Computed values

| compound | space group | functional | remark | mean electron effective mass [m_e] |
|---|---|---|---|---|
| Ca6Si2SO | C2/m, no. 12 | LDA | - | 0.19 |
| BaCaLa2O5 | Immm, no. 71 | OFR2 | - | 0.78 |
| CaAl2O4 | Cmcm, no. 63 | TASK | - | 0.77 |
| SrPdH4 | Immm, no. 71 | r2SCAN | - | 0.48 |
| SrSb2Sc2O7 | R32, no. 155 | TASK | - | 1.64 |
| LiO2Cl | Cmcm, no. 63 | r²SCAN+D4 | - | 2.01 |
| Cd3Hg2Se2Te3 | R3m, no. 160 | HISS | - | 0.07 |
| SrAlGaSe4 | Ama2, no. 40 | PBEsol | - | 0.40 |
| Ga4AlP5 | Imm2, no. 44 | r²SCAN-L | doubtful | 0.36 |
| MgSn2S2Se | Immm, no. 71 | r2SCAN | doubtful: the gap is so narrow that the bands may be inverted | 0.25 |
| KSeO2Cl | P2_1/m, no. 11 | r2SCAN | doubtful | 0.53 |
| BaSrCu2S2F2 | P4mm, no. 99 | PBEsol+U | - | 0.40 |
| Pd2AgS3 | P-3m1, no. 164 | LMBJ | doubtful | 0.31 |
| LiBa2AgP2 | P-6m2, no. 187 | mTASK | - | 0.51 |
| Cd2TiO4 | C2/m, no. 12 | PBEsol+U | - | 0.29 |
| Ag2WTe4 | I-42m, no. 121 | rVV10 | - | 0.59 |
| MgTiRhAl | F-43m, no. 216 | TM | - | 1.40 |
| InMnGaF6 | P312, no. 149 | r²SCAN+rVV10 | - | 0.50 |
| Ca2LaTaO6 | R-3, no. 148 | GAM | doubtful | 3.04 |
| Pb3ZnSe2Te2 | Amm2, no. 38 | HISS | - | 0.20 |
| Th3S3H3IBr2 | Cm, no. 8 | MS0 | doubtful | 1.46 |
| CsRbLi2Mg2O4 | Cm, no. 8 | AM05 | - | 0.40 |
| Li2TaNbO6 | P1, no. 1 | r2SCAN | doubtful | 3.25 |
| CsRbK2O4 | C2, no. 5 | PBEsol | - | 0.97 |